First-principles data

- Ca6Mg3Cu10Au2Ga9 in P2, far pair: HSE near-Fermi-level density of states (DOS, window half-width ≈ 0.4 eV) 0.366 states/eV per atom
- RbS2Te in P1: GGA-PBEsol bulk modulus B 15 GPa
- ordered InTe0.5S2.5 in P1: GGA-PBEsol volume 28 Å3/atom
- CuGeS7Y3 in P63, Cl atom occupying a S lattice site (Cl_S) (site 2 of 3), 1 in 28: DD-RSH-CAM calculated energy gap between occupied and unoccupied states 1.333 eV, total spin magnetic moment of the cell 1 μB, highest spin moment of any atom 0.233 μB